Benchmark for rock-salt GeSe

Lattice constant a. Calculations give 5.617 Å with r2SCAN meta-GGA, 5.558 Å with GGA-PBEsol, 5.639 Å with rev-vdW-DF2, 5.516 Å with DFT-LDA, 5.578 Å with r²SCAN+rVV10, 5.737 Å with rVV10 and 5.656 Å with GGA-PBE. Experiment gives 5.73 Å (high-temperature cubic B1).